compound & symmetry & method & remark & highest optical phonon frequency at Γ [cm^-1] \\
\hline
LiMn$_3$S$_4$F$_2$ & P$\bar{3}$m1 & r²SCAN+rVV10 & without LO-TO splitting & 383 \\
Co5As & Cmmm & MACE-MPA-0 (machine-learned potential) & without LO-TO splitting & 227 \\